formula; system; theory; remark; Arrhenius activation energy E_a with the adsorbed state as initial state, T = 250 °C [eV]; log10 of the rate constant from the adsorbed state in s⁻¹ at 250 °C; lg(k_rev/s⁻¹), T = 250 °C; Arrhenius desorption energy E_des of the gaseous product, T = 250 °C [eV]; common logarithm of k_des in s⁻¹ for the volatile product at 250 °C; log10 of the reaction probability at 250 °C
amorphous SiO2 with 4.1 OH/nm²; "reaction Mo(CO)6 → Mo(CO)5* + CO at a full inhibitor layer of benzotriazole (bound by benzotriazole + OH* → C6H4N3* + H2O; 2.1 per nm²), less one molecule per cell,, supercell area 1.45 nm², p_gas = 10 Pa"; transition-state theory on rev-vdW-DF2//r²SCAN+rVV10; "not checked against measurements; one patch of a glass that a learned potential made; the reference layer relaxed to a lower form; the slab has a lower form; with estimated vibrations"; 1.31; 0.3; 7.0; 0.16; 11.9; -12.4